Calculated properties

Calculations on CdIn$_2$SnAs$_3$P in P1 with DFT (r2SCAN) yield an energy relative to the Cm ordering with 67% unlike pairs of 9.509 meV/atom.
With LAK, we obtain for MgAg$_2$SiTeSe$_3$ in Cc (remark: doubtful: it includes the strain energy of another functional's geometry) an energy relative to the Cm ordering with 67% unlike pairs of 167.5 meV/atom.
With vdW-DF-C09, we obtain for Li2HgSiS3Se in Cc (remark: doubtful: it includes the strain energy of another functional's geometry) an energy relative to the Cm ordering with 67% unlike pairs of 9.466 meV/atom.
Calculations on FeNb$_2$S$_6$ in Cm (Cm-ordered, unlike-pair fraction 56%) with PET-OMat-S (machine-learned potential) (remark: doubtful: it includes the strain energy of another functional's geometry) yield an energy relative to the Cm ordering with 67% unlike pairs of 13.98 meV/atom.
Calculations on Ag2CdSnSTe3 in P1 with DFT (PBEsol) yield an energy relative to the Cm ordering with 67% unlike pairs of -3.706 meV/atom.
With DFT (r2SCAN), we obtain for Li$_2$HgSiSSe$_3$ in P1 (P1-ordered, unlike-pair fraction 50%) an energy relative to the Cm ordering with 67% unlike pairs of 7.901 meV/atom.